| Formula | Space group | Method | E_surf [J/m2] |
|---|---|---|---|
| (01-11)-oriented Sc2MoO6 surface | P321 | r²SCAN+rVV10 | 1.18 |
| (111)-oriented CsGaO2 surface | Fd-3m | r2SCAN | 0.72 |